Simulation summary

According to vdW-DF-C09, Zr2Hf3CN4 in Immm, No. 71 (+3.6% (001) biaxial strain, out-of-plane dimension fixed) has a computed band gap Eg of 0.00 eV.